Task: estimate the DFT (r2SCAN) result for LaPd2Cu (space group Pnma).
Answer: V/N 18.7 Å3/atom